Computed values

[LDA] AlB2-type zirconium diboride: electronic DOS in a window of about ±0.4 eV centered on the Fermi energy = 0.095 states/eV per atom
[HSE06] Mg5Zn (Pmmm, no. 47): electronic DOS in a window of about ±0.4 eV centered on the Fermi energy = 0.339 states/eV per atom
[BLYP] Mn3Ge (I4/mmm, no. 139), neutral vacancy on the Ge sublattice (VGe), supercell of 32 atoms: electronic DOS in a window of about ±0.4 eV centered on the Fermi energy = 0.868 states/eV per atom, spin polarization near E_F = -38.22 %, net spin magnetic moment per cell = 10.13 μB, maximum local spin moment = 2.634 μB
[r²SCAN] Sc2MoGa5 (I4mm), Y substituting for Sc, 1 in 8: electronic DOS in a window of about ±0.4 eV centered on the Fermi energy = 0.395 states/eV per atom
[rVV10] ordered PtSe1.5Te0.5 (P1, no. 1), neutral vacancy on the Pt sublattice (VPt) (next to 3 Se and 3 Te), supercell of 36 atoms: electronic DOS in a window of about ±0.4 eV centered on the Fermi energy = 0.372 states/eV per atom
[r²SCAN] Sr3TaTi2O9 (P-3m1, no. 164), neutral vacancy on the Sr sublattice (VSr) (site 1 of 2), supercell of 30 atoms: electronic DOS in a window of about ±0.4 eV centered on the Fermi energy = 0.000 states/eV per atom
[r2SCAN+rVV10] La3Pt2NiIn3 (P31m, no. 157), neutral Ni interstitial (Ni_i), supercell of 27 atoms (remark: doubtful: the average over energy may be far from the value at the Fermi level itself, and can even change the other way): electronic DOS in a window of about ±0.4 eV centered on the Fermi energy = 0.606 states/eV per atom
[AM05] In6NPSb4 (Pmm2, no. 25), Ge on the Sb site (GeSb) (site 1 of 2), 1 out of 8: electronic DOS in a window of about ±0.4 eV centered on the Fermi energy = 0.197 states/eV per atom